{"formula": "CH2OH adsorbed on Ru(10-15) precovered with 1.8 acac per nm²", "case": "1.69 nm² cell, acac: acetylacetonate", "xc": "RPBE//rev-vdW-DF2", "remark": "the same calculation in rev-vdW-DF2 missed its lab check on clean surfaces", "formation energy relative to CH4(g), H2O(g) and H2(g) [eV]": 1.12}